First-principles data

r²SCAN+rVV10 predicts that the reaction B-N + CH3OH → B-OCH3 + H-N of one molecule with one B-N bond in amorphous SiBCN with 8 at.% H (Si28B24N54C8H10 model) (one bond picked for a low TS: B–N = 1.45 Å, attacked B CN 3 (N), leaving N with 1 H and 2 B, angles to bond 104° and 118°, in the product) (remark: the glass is a bond-switching model; the attacked bond doesn't fully break) has a distance of the departing nitrogen atom from the attacked boron atom of 1.60 angstrom, a d(B–O) between the attacked atom and the O from the molecule of 1.47 angstrom, an O–H distance (O from the molecule, H the transferred atom) of 2.57 angstrom and a r(leaving N···transferred H) of 1.04 angstrom.